First-principles data

formula & symmetry & functional & result \\
\hline
Fe2O3 & C2/m & r2SCAN+U & noncollinear stabilization energy relative to the most stable collinear configuration 0.0 meV per magnetic atom; frozen-geometry noncollinear (NCL) energy gain 0.0 meV per magnetic atom; energy lowering from the most stable planar or collinear to a non-coplanar spin structure 0.0 meV per magnetic atom; energy gain of the lowest magnetic state found (collinear or noncollinear) over the trial's own order 0.0 meV per magnetic atom; resultant moment per magnetic site with spin orientations relaxed 0.00 μB; net magnetization μ₀M with unconstrained spin directions 0.00 T \\
Mn4Si & I4/m & LDA & noncollinear stabilization energy relative to the most stable collinear configuration 27.0 meV per magnetic atom; frozen-geometry noncollinear (NCL) energy gain 26.2 meV per magnetic atom; energy lowering from the most stable planar or collinear to a non-coplanar spin structure 0.0 meV per magnetic atom; energy gain of the lowest magnetic state found (collinear or noncollinear) over the trial's own order 83.3 meV per magnetic atom; spin-spin angle θ$_{ij}$ of the nearest noncollinear pair 93 degrees; resultant moment per magnetic site with spin orientations relaxed 0.00 μB \\
monoclinic MnCuF$_4$ & Pc & r2SCAN+U & noncollinear stabilization energy relative to the most stable collinear configuration 0.0 meV per magnetic atom; frozen-geometry noncollinear (NCL) energy gain 0.0 meV per magnetic atom; energy lowering from the most stable planar or collinear to a non-coplanar spin structure 0.0 meV per magnetic atom; energy gain of the lowest magnetic state found (collinear or noncollinear) over the trial's own order 0.0 meV per magnetic atom; resultant moment per magnetic site with spin orientations relaxed 2.00 μB; net magnetization μ₀M with unconstrained spin directions 0.64 T \\
YMnGa & P-62m & r2SCAN & noncollinear stabilization energy relative to the most stable collinear configuration 22.2 meV per magnetic atom; frozen-geometry noncollinear (NCL) energy gain 25.3 meV per magnetic atom; energy lowering from the most stable planar or collinear to a non-coplanar spin structure 0.0 meV per magnetic atom; energy gain of the lowest magnetic state found (collinear or noncollinear) over the trial's own order 22.2 meV per magnetic atom; spin-spin angle θ$_{ij}$ of the nearest noncollinear pair 117 degrees; resultant moment per magnetic site with spin orientations relaxed 0.00 μB \\